Computed values

Calculations on AgAl (0001) in R-3m (film thickness 9.0 Å) with PBE yield a nearest-neighbor distance averaged over all atoms of 2.786 angstrom, a film thickness measured between the outermost atomic centers of 6.675 angstrom and a min. internuclear distance of 2.786 angstrom.